Computed values

BaAu2InBi in I-4m2, (100) surface, 7.0 Å film / r²SCAN+D3(BJ)-ATM+SOC / density of states within about 0.2 eV of the Fermi energy 0.529 states/eV per atom
InAl3P4 in Cm, (010) surface, 3.9 Å film / DFT-PBEsol / E_vac − E_CBM 3.80 eV